DFT results

| formula | space group | system | method | remark | result | experiment |
|---|---|---|---|---|---|---|
| Na2CuAs | Cmcm, no. 63 | - | HSE06+SOC | - | undoped Seebeck coefficient at 600 K in the density-of-states scattering model -444 μV/K; undoped Seebeck coefficient at 900 K in the density-of-states scattering model -396 μV/K | - |
| YNi2SbO6 | R3, no. 146 | for T = 300 K | r²SCAN+U | - | lattice contribution to the thermal conductivity 9.0 W m-1 K-1; lattice thermal conductivity without isotope scattering 9.0 W m-1 K-1; κL at 100 nm grain size 5.0 W m-1 K-1; lattice contribution to the thermal diffusivity 3.2 mm²/s; constant-volume heat capacity 2.77 MJ/(m³ K); heat-capacity-weighted relative anharmonic linewidth (% of phonon frequency) 1.6 | - |
| SrBe3O4 | P-62c | holes | HSE06+SOC | - | Seebeck coefficient at 600 K and a carrier concentration of 1e+18 cm⁻³ 760 μV/K; Seebeck coefficient at 600 K and a carrier concentration of 1e+19 cm⁻³ 562 μV/K; Seebeck coefficient at 600 K and a carrier concentration of 1e+20 cm⁻³ 366 μV/K; Seebeck coefficient at 600 K and a carrier concentration of 1e+21 cm⁻³ 187 μV/K | - |
| Sr3Ge2N2 | P2_1/m, no. 11 | - | r²SCAN+SOC | The undoped crystal's own electrons and holes change the coefficient by 10 μV/K or more up to 10²¹ per cm³ at 300 K, up to 10²¹ at 600 K and up to 10²¹ at 900 K, and the second set's often at heavier doping and lower temperature too. Those values, of which some even have their sign reversed, hang on the overlap, and on giving electrons and holes the same relaxation time. r2SCAN can close a real gap. HSE06 gives these bands no gap | Seebeck coefficient S of the undoped material at 300 K along the principal axis of lowest conductivity 0 μV/K; Seebeck coefficient S of the undoped material at 600 K along the principal axis of lowest conductivity -1 μV/K; Seebeck coefficient S of the undoped material at 900 K along the principal axis of lowest conductivity -2 μV/K | - |
| YTiSbO6 | P-31c, no. 163 | for T = 600 K | DFT-r2SCAN | - | lattice contribution to the thermal conductivity 4.0 W m-1 K-1; lattice thermal conductivity without isotope scattering 4.0 W m-1 K-1; κL at 100 nm grain size 3.2 W m-1 K-1; lattice contribution to the thermal diffusivity 1.3 mm²/s; constant-volume heat capacity 3.05 MJ/(m³ K); heat-capacity-weighted relative anharmonic linewidth (% of phonon frequency) 3.8 | - |
| SrLaRhO4 | I4mm, no. 107 | - | DFT-r2SCAN | has imaginary modes | lowest phonon frequency ω_min (imaginary shown as negative) -162 cm-1 | - |
| PdSe2O5 | C2/c, no. 15 | for T = 300 K | r²SCAN+rVV10 | - | frequency below which phonons contribute 50% of κL in 100 nm grains 51 cm-1; frequency below which phonons contribute 90% of κL in 100 nm grains 221 cm-1 | - |
| ZnInGeAs3 | Cm, no. 8 | - | HSE06+SOC | - | undoped Seebeck coefficient at 300 K -274 μV/K; undoped Seebeck coefficient at 600 K -160 μV/K; undoped Seebeck coefficient at 900 K -125 μV/K | - |
| half-Heusler TiPtSn | - | - | DFT-r2SCAN | - | maximum phonon wavenumber 270 cm-1; highest Γ-point LO phonon wavenumber 239 cm-1; phonon band center 169 cm-1; Debye temperature ΘD based on the mean phonon frequency ⟨ω⟩ 325 K; maximum phonon gap 25 cm-1; zero-point energy 31.5 meV atom⁻¹ | - |
| CaBr2·6H2O | P321, no. 150 | - | r²SCAN and r²SCAN+rVV10 | - | ε(0) 7 | - |
| titanium monosulfide | P-6m2, no. 187 | - | DFT-r2SCAN | - | mean on-site interatomic force constant (IFC) for Ti 209 N/m; mean on-site interatomic force constant (IFC) for S 194 N/m | - |
| NiIr2F9 | P321, no. 150 | - | r²SCAN+U | - | mean atomic volume 13 Å3/atom | - |
| Mg3NF3 | Pm-3m, no. 221 | - | DFT-HSE06 | - | high-frequency relative permittivity 2.59; real part of the refractive index 1.61; birefringence δ 0.000; sub-gap reflectivity R 0.054; electronic polarizability 6.14 Å³ per formula unit | - |
| calcium hafnate | P4mm, no. 99 | - | DFT-r2SCAN | signs depend on the cell's orientation | linear EO (Pockels) coefficient r51 -16.5 pm/V; linear EO (Pockels) coefficient r33 -4.92 pm/V; linear EO (Pockels) coefficient r13 -3.72 pm/V | - |
| Cu3TaSe3S | R3m, no. 160 | for T = 300 K | DFT-r2SCAN | - | Λ_median of heat-carrying phonons 100 nm; median phonon group velocity (heat-carrying modes) 1.8 km s⁻¹; τ_median of heat-conducting phonons 50 ps | - |
| Ca5MnO6 | C2/m, no. 12 | - | r²SCAN+U | - | rms displacement of Ca along the a axis at 298 K 0.070 Å; Ca rms displacement from equilibrium along b, ⟨u_b²⟩^(1/2), at 298 K 0.068 Å; u_rms of Ca along c at 298 K 0.070 Å; rms displacement of Mn along the a axis at 298 K 0.084 Å; Mn rms displacement from equilibrium along b, ⟨u_b²⟩^(1/2), at 298 K 0.097 Å; u_rms of Mn along c at 298 K 0.091 Å | - |
| cubic perovskite cesium cadmium fluoride | Pm-3m, no. 221 | for T = 300 K | DFT-r2SCAN | - | frequency below which phonons contribute 50% of κL in 100 nm grains 85 cm-1; frequency below which phonons contribute 90% of κL in 100 nm grains 207 cm-1 | - |
| Ca3Mo2Si3O12 | Ia-3d, no. 230 | - | r²SCAN+U | - | mean atomic volume 12 Å3/atom | - |
| MgMn2O8 | P-3m1 | - | r²SCAN+rVV10 | has imaginary modes; without LO-TO splitting | highest-frequency Γ mode without LO–TO splitting 1035 cm-1 | - |
| trirutile magnesium tantalate | - | for T = 600 K | DFT-r2SCAN | - | 50% quantile of the κL-weighted phonon frequency distribution 72 cm-1; 90% quantile of the κL-weighted phonon frequency distribution 271 cm-1 | - |
| SiTe | Cm | - | r²SCAN+SOC | The undoped crystal's own electrons and holes change the coefficient by 10 μV/K or more up to 10¹⁸ per cm³ at 600 K and up to 10¹⁹ at 900 K, and the second set's often at heavier doping and lower temperature too. Those values, of which some even have their sign reversed, hang on the gap, and on giving electrons and holes the same relaxation time. r2SCAN usually makes a gap too narrow. HSE06 gives these bands a gap of 0.92 eV | undoped Seebeck coefficient at 300 K in the density-of-states scattering model -643 μV/K; undoped Seebeck coefficient at 600 K in the density-of-states scattering model -263 μV/K; undoped Seebeck coefficient at 900 K in the density-of-states scattering model -146 μV/K | - |
| LaCuO2 | P63/mmc | - | DFT-r2SCAN | - | pressure coefficient of the highest-frequency mode 7.5 cm-1/GPa; mode gamma of the highest-energy phonon 1.13; min. Grüneisen γ (modes ≥ 50 cm-1) -0.1; incompressibility 107 GPa | LaCuO2 (delafossite, rhombohedral, R-3m): bulk modulus = 154 GPa (powder, high-pressure XRD) |
| CaCu4P2 | P4_2/mnm, no. 136 | - | DFT-r2SCAN | - | plasma frequency ωp 3.1 eV; root-mean-square Fermi velocity 0.56 ×10⁶ m/s; total DOS at the Fermi level (both spins) 0.17 per eV per atom; electron–phonon coupling constant λ 0.13; λtr 0.15; phonon energy ħω where cumulative λtr(ω) reaches λtr/2 19 meV | - |
| anti-bixbyite zinc nitride | - | - | DFT-r2SCAN | - | mean atomic volume 11 Å3/atom | - |